First-principles data

Formula; Space group; System; Method; RPBE-calculated hydrogen adsorption energy ΔE_H* [eV]; RPBE E_ad(NH₂) [eV]; ΔE_H* − ΔE_NH₂* from RPBE [eV]
Sc₂SbS; Pnma; (111) surface plane; RPBE; -0.64; -1.53; 0.89